Calculated properties

Crystal, Space group, Theory, Result
Al(C4O4)(OH)·3H2O, P-1, r²SCAN+rVV10, ΔE(VB1–VB2) 0.07 eV
YNi3Sn2, P-62m, DFT (r2SCAN), R at λ = 450 nm 42 %; R at λ = 550 nm 46 %; R at λ = 633 nm 51 %; R at λ = 650 nm 51 %
Zr2AsSe6, C2/m, r²SCAN+rVV10, volume per atom 25.4 Å³ per atom
Rb2ZnCoF6, Fm-3m, hybrid DFT (HSE06), largest unsigned sphere-projected magnetic moment among cobalt sites 2.67 μ_B
TlMnAsI6, P312, hybrid DFT (HSE06), largest unsigned sphere-projected magnetic moment among manganese sites 4.61 μ_B
ordered LaPd2Sn0.5Ge1.5, P-4m2, DFT (r2SCAN), imaginary part of the interband dielectric function at 3 eV 7.9; imaginary part of the interband dielectric function at 5 eV 8.3
ordered Mg1.5Zn4.5Ga, Immm, DFT (r2SCAN), Zn 3d PDOS per atom integrated over occupied states 10; Zn 3d-band center vs. EF (occupied states) -7.80 eV; Ga 4s PDOS per atom integrated over occupied states 1.6; Ga 4s-band center vs. EF (occupied states) -6.76 eV; Ga 4p PDOS per atom integrated over occupied states 3.5; Ga 4p-band center vs. EF (occupied states) -3.71 eV
Cs2MgGeS4, Fddd, r²SCAN+rVV10, E_f -1.26 eV per atom
InMoF6, R-3, r²SCAN+U, magnetization 0.30 T
MgRuTeO6, P42nm, hybrid DFT (HSE06), calculated energy gap 2.44 eV
ScRhPdSn, F-43m, DFT (r2SCAN), mean net atomic charge of Sc from Bader analysis 1.61 e; mean net atomic charge of Rh from Bader analysis -1.07 e; mean net atomic charge of Pd from Bader analysis -0.84 e; mean net atomic charge of Sn from Bader analysis 0.30 e
Li2MgSiSe4, Pmn21, r²SCAN shifted to the HSE06 gap, refractive index along the a axis at 589 nm 2.24; nb(589 nm) 2.23; refractive index n in the crystallographic c direction at λ = 589 nm 2.25
ScNi6B4, I-42m, DFT (r2SCAN), volume per atom 9.4 Å³ per atom
CdGa4Sb4Se, R3m, r²SCAN+rVV10, pressure coefficient of the band gap dE_g/dP 99.8 meV/GPa; calculated band-gap deformation potential dE_g/d ln V -5.51 eV; calculated change in the smallest direct energy gap per unit volumetric strain -5.51 eV; incompressibility K 55.2 GPa
bismuth pyrotitanate, Ima2, DFT (r2SCAN), closest Ti–O contact distance 1.81 Å; closest Bi–O contact distance 2.11 Å
Ag10In6Ga, P-31m, DFT (r2SCAN), mean Ag Bader volume 19.8 Å³; mean In Bader volume 19.6 Å³; mean Ga Bader volume 21.2 Å³